Calculated properties

Q: What does PBEsol give for TaP (P-6m2)?
A: The elastic constant C33 is 447.9 GPa, the elastic constant C44 is 215.4 GPa, the Poisson's ratio (Hill average) is 0.243, the longitudinal speed of sound in a polycrystal is 5.898 km/s, the transverse speed of sound in a polycrystal is 3.435 km/s and the elastic Debye temperature is 455.1 K.

Q: What does rev-vdW-DF2 give for Ag2Ga2SSe3 (P3m1) (on the lattice of In2Ga2SSe3)?
A: The density of states within about 0.2 eV of the Fermi level is 0.405 states/eV per atom.

Q: What does SevenNet-l3i5 (machine-learned potential) give for LiF2H (R-3m)?
A: The volume is 8.9 Å³ per atom.

Task: estimate the PBEsol result for Sn2Si3 (Cm) ((001) biaxial strain, ε = +1%) (remark: without LO-TO splitting).
Answer: top optical phonon 460 cm⁻¹